formula  space group  case  method  result
Ni  Fm-3m, no. 225  in shear on (111) along [11-2], other stresses relaxed  DFT (PBEsol)  total magnetic moment per 1-atom cell at 0% shear strain 0.62 μ_B; total magnetic moment per 1-atom cell at 1.4% shear strain 0.62 μ_B; total magnetic moment per 1-atom cell at 3.5% shear strain 0.62 μ_B; total magnetic moment per 1-atom cell at 7% shear strain 0.62 μ_B; total magnetic moment per 1-atom cell at 10.5% shear strain 0.62 μ_B; total magnetic moment per 1-atom cell at 12.2% shear strain 0.61 μ_B
Co  P63/mmc  in compression along [0001], other stresses relaxed  DFT (PBEsol)  total magnetic moment per 2-atom cell at 10% compressive strain 2.87 μ_B; total magnetic moment per 2-atom cell at 12% compressive strain 2.67 μ_B; total magnetic moment per 2-atom cell at 14% compressive strain 2.52 μ_B; total magnetic moment per 2-atom cell at 16% compressive strain 2.46 μ_B; total magnetic moment per 2-atom cell at 17% compressive strain 2.47 μ_B; total magnetic moment per 2-atom cell at 18% compressive strain 2.56 μ_B
Fe  Im-3m, no. 229  in shear on (001) along [100], other stresses relaxed  DFT (PBEsol)  total magnetic moment per 1-atom cell at 0% shear strain 2.1 μ_B; total magnetic moment per 1-atom cell at 1.4% shear strain 2.1 μ_B; total magnetic moment per 1-atom cell at 3.5% shear strain 2.11 μ_B; total magnetic moment per 1-atom cell at 7% shear strain 2.13 μ_B; total magnetic moment per 1-atom cell at 10.5% shear strain 2.16 μ_B; total magnetic moment per 1-atom cell at 14% shear strain 2.19 μ_B